Computed values

crystal & case & theory & remark & result \\
\hline
bare Mo(110) slab & reaction MoO2Cl2 → MoOCl2* + O* at a full inhibitor layer of (dimethylamino)dimethyl(octyl)silane (bound by SiMe2(nOct)(NMe2) → SiC12H28N* + ½ H2; 2.6 per nm²), 1.54 nm² of surface per supercell & optB88-vdW//r2SCAN+rVV10 & not checked against measurements; the top may be a constrained point on the way into the layer & transition-state energy (relative to the separated reactants) -0.61 eV; shift of the transition-state energy by the inhibitor (inhibited less uninhibited surface, each at its best site) 4.02 eV \\
amorphous SiO2 surface with an OH density of 4.1 nm⁻² & reaction CoCp(CO)2 → Co(C5H5)(CO)* + CO (CoCp(CO)2 = dicarbonyl(cyclopentadienyl)cobalt) at a full inhibitor layer of bis(dimethylamino)dimethylsilane (bound by SiMe2(NMe2)2 + H* → SiC4H12N* + C2H7N; 2.1 per nm²), 1.45 nm² of surface per supercell & rev-vdW-DF2//r2SCAN+rVV10 & not checked against measurements; its electronic state is in doubt; one patch of a glass that a learned potential made; the slab has a lower form & transition-state energy (relative to the separated reactants) 1.81 eV; activation barrier (from the adsorbed state) 2.41 eV; shift of the transition-state energy by the inhibitor (inhibited less uninhibited surface, each at its best site) 0.40 eV \\
H/4H-SiC(0001) (one H on every first-layer Si) & reaction Si-H* + MoCl5 → Si-Cl* + MoHCl4, 0.98 nm² of surface per supercell & HSE06-D3(BJ)//r2SCAN+rVV10 with a CCSD(T) cluster correction & r2SCAN+rVV10 missed its lab check on barriers; on the hexagonally stacked one of this polytype's two terraces & transition-state energy (relative to the separated reactants) 0.84 eV \\
bare amorphous HfO2 & reaction Ru(tmm)(CO)3 → Ru(tmm)(CO)2* + CO (Ru(tmm)(CO)3 = tricarbonyl(trimethylenemethane)ruthenium) at a full inhibitor layer of aniline (bound by aniline → C6H6N* + H*; 1.7 per nm²), less one molecule per cell,, 1.19 nm² cell & HSE06-D3(BJ)//r2SCAN+rVV10 & not checked against measurements; one patch of a glass that a learned potential made; the reference layer relaxed to a lower form & transition-state energy (relative to the separated reactants) 0.18 eV; activation barrier (from the adsorbed state) 1.32 eV; shift of the transition-state energy by the inhibitor (inhibited less uninhibited surface, each at its best site) -0.05 eV; reaction energy (from the separated reactants to the adsorbed products) -0.20 eV; reaction energy (from the separated reactants to the separated products) 0.23 eV \\